DFT results

crystal, symmetry, case, experimental value, functional, result
Sc2Te, I4/mmm, +3% biaxial strain in the (001) plane, -, HISS, atomic volume 23.3 Å³ per atom
YV2Al4, I4/mmm, on the lattice of YNb2Al4, -, r2SCAN, e-ph resistivity at 300 K (I ∥ ab) 37.29 μΩ·cm; phonon-induced electrical resistivity in the c direction at 300 K 39.46 μΩ·cm; total EPC strength λ 0.307; conduction-electron mean free path at 300 K 5.609 nm
Ta2WGe2Si4, C222, -, -, PBEsol, total EPC strength λ 0.219; conduction-electron mean free path at 300 K 12.88 nm
SiSn, Amm2, -, -, PET-OMat-S (machine-learned potential), atomic volume 27.9 Å³ per atom
Sn3Cd2HgTe6, P3m1, -, -, r²SCAN0, calculated Eg^dir 1.806 eV
2H-silicon carbide, P6_3mc, -1.6% uniaxial strain along [1-100], "SiC (6H, P63mc): thermal conductivity = 4.9 W/(cm K) (single crystal, in the basal plane, 300 K, n-type, N impurity 1e17 per cm3, longitudinal heat flow); unstrained SiC (6H, P63mc): thermal conductivity = 4.9 W/(cm K) (298 K), thermal conductivity = 273 W/(m K) (single crystal, along c, 300 K, semi-insulating)", PET-OMat-S (machine-learned potential), "direction-averaged lattice contribution to the thermal conductivity at 300 K 458.8 W m-1 K-1; lattice thermal conductivity perpendicular to the c axis at 300 K 496.1 W m-1 K-1; c-axis lattice thermal conductivity at 300 K 384.4 W m-1 K-1; mean phonon thermal conductivity κph at 300 K, excluding phonon-isotope scattering 516.0 W m-1 K-1"
dinickel silicide, Pmmn, -, "Ni2Si (Pnma): band gap = 0 eV (metallic, no gap)", TM, calculated band gap 0.00 eV
methane, C2/c, at 8 GPa, -, r²SCAN+rVV10, a-axis lattice constant 6.289 Å; b 3.305 Å; unit cell dimension c 6.197 Å; calculated density 0.953 g/cm^3; nearest-neighbor distance averaged over all atoms 1.081 Å
tetragonal manganese mononitride, -, -1.5% uniaxial strain along [110], -, HSE06, calculated band gap 0.00 eV
TiPtS3Se, P3m1, -, -, optB88-vdW, mean density of states in a window of roughly ±0.2 eV centred on EF 0.698 states/eV per atom; spin polarization P close to the Fermi level 32.87 %; largest atomic spin magnetic moment 0.253 μ_B
MgZn7O8, P3m1, "+3% biaxial strain in the (0001) plane, other dimensions held", -, DD-r²SCANH, calculated Eg^dir 3.621 eV
SnWS4, P2/m, -, -, LDA, mean density of states in a window of roughly ±0.2 eV centred on EF 0.281 states/eV per atom
Mo5W, P4/mmm, -, -, LDA, calculated band gap 0.00 eV
TiNbVBi, I4/mmm, "+1% biaxial strain in the (100) plane, other dimensions held", -, optB88-vdW, mean density of states in a window of roughly ±0.2 eV centred on EF 0.834 states/eV per atom
Ti3CuN, P6_3/mmc, -, -, r2SCAN, calculated band gap 0.00 eV
CrGa2S4, P-3m1, -0.75% biaxial strain in the (0001) plane, -, rVV10, mean density of states in a window of roughly ±0.2 eV centred on EF 0.581 states/eV per atom; spin polarization P close to the Fermi level 46.29 %; largest atomic spin magnetic moment 3.079 μ_B; E_strained − E_unstrained 0.764 meV atom⁻¹; average of the two in-plane principal stresses (tension taken as positive) -0.740 GPa